Calculated properties

NaInSe2 (R-3m) by PET-OMat-S+D3(BJ) (machine-learned potential) -> wavenumber of the lowest-lying optical phonon at the Brillouin zone centre (negative if imaginary) 94.80 cm^-1
Ge$_3$Si (#115), -3% isotropic strain within the (100) plane by GFN1-xTB (tight binding) -> wavenumber of the lowest-lying optical phonon at the Brillouin zone centre (negative if imaginary) 64.64 cm^-1
HfSi4C5 (Cm) by GFN1-xTB (tight binding) -> wavenumber of the lowest-lying optical phonon at the Brillouin zone centre (negative if imaginary) 92.57 cm^-1
willemite-II Si$_3$N$_4$, at a pressure of 4 GPa by SevenNet-0 (machine-learned potential) -> wavenumber of the lowest-lying optical phonon at the Brillouin zone centre (negative if imaginary) 256.3 cm^-1
SnGe (#12), +1.5% isotropic strain within the (010) plane by GFN1-xTB (tight binding) -> wavenumber of the lowest-lying optical phonon at the Brillouin zone centre (negative if imaginary) 35.12 cm^-1
Ge$_3$Sb$_4$ (#220) by SevenNet-l3i5 (machine-learned potential) -> wavenumber of the lowest-lying optical phonon at the Brillouin zone centre (negative if imaginary) 17.34 cm^-1
Fe$_2$Co$_3$Au$_3$ (#115) by EAM (force field) -> wavenumber of the lowest-lying optical phonon at the Brillouin zone centre (negative if imaginary) 75.83 cm^-1
Bi$_2$InGaO$_6$ (#187) by MACE-MPA-0 (machine-learned potential) -> wavenumber of the lowest-lying optical phonon at the Brillouin zone centre (negative if imaginary) 47.62 cm^-1